DFT results

formula & symmetry & system & method & E$_{form}$ [eV per atom] \\
\hline
Cd$_7$Al$_8$SnSb$_8$Te$_8$ & #1 & - & HSEsol & -0.33 \\
Mg4FeO5 & C2/m & - & r²SCAN+U & -2.72 \\
Nb$_3$Ga$_2$ & #127 & NM calculation & DFT (r2SCAN) & -0.45 \\
CaPd3As2 & C2/m & - & DFT (r2SCAN) & -0.78 \\
SrNH & #62 & - & r²SCAN+rVV10 & -0.87 \\
AgCdAlTe3 & I-42d & - & DFT (r2SCAN) & -0.48 \\
CsY2CuS4 & Cmcm & - & r²SCAN+rVV10 & -1.93 \\
Rh$_8$Sb$_{23}$ & #6 & NM calculation & DFT (r2SCAN) & -0.35 \\
BaAg2SiSe4 & I-42m & - & hybrid DFT (HSE06) & -0.93 \\
Li2NiSn2 & I41/amd & - & DFT (r2SCAN) & -0.34 \\
TiRhSn & #216 & - & DFT (PBEsol) & -0.56 \\
Au$_8$Sc$_7$AlS$_{16}$ & #166 & NM calculation & r²SCANh & -1.36 \\
Dy$_2$FeN$_3$ & #71 & - & DFT (PBEsol) & -1.33 \\
NaZnAs & P4/nmm & - & r²SCANh & -0.56 \\
TlSr2La2Ni2O9 & Fmm2 & - & DFT (r2SCAN) & -2.41 \\
VNi$_5$Cu$_2$ & #139 & - & DFT (r2SCAN) & -0.09 \\